First-principles data

r²SCAN run on Ag1 In2 Nb1 [P4/mmm] finished: ħω_p = 4.12 eV, RMS Fermi velocity = 7.14 ×10⁵ m/s, product of electrical resistivity ρ and carrier mean free path λ = 22.7 ×10⁻¹⁶ Ω m², minimum plasma frequency = 4.05 eV, maximum Drude plasma frequency = 4.25 eV, ρλ product along the best axis = 21.9 ×10⁻¹⁶ Ω m²